amorphous Si16.6Ta10.4Al5.5O67.5 by HSE06 (remark: a learned potential made the glass) → computed E_gap (incl. tail states) 5.005 eV